Simulation summary

Compound & Space group & Theory & Remark & Conduction-band effective mass [m_0] \\
\hline
Y2GeTiO6 & R32 & PBEsol+U & doubtful & 2.29 \\